Computed values

Formula & Case & Theory & Remark & E_B(Ga 2p) − ⟨E_B(Ga 2p, defect-free film)⟩ [eV] \\
\hline
InGaZnO4 with an amorphous structure & Ga atom (neighbours O at 1.81, 1.84 and 1.88 Å; H at 1.59 Å; nearest metal Ga at 2.81 Å; 1.59 Å from the defect) at interstitial H (charge -1; as H on metal; nearest metals Ga at 1.6 Å, Ga at 2.1 Å, Zn at 3.3 Å, In at 3.3 Å and Ga at 3.3 Å) & HSE06 ΔSCF on r²SCAN geometries & not checked against measurements; a learned potential made the glass; usually not the lowest form at this charge; without the cell's charged background, about 0.2 eV higher per unit of positive charge & -0.43 \\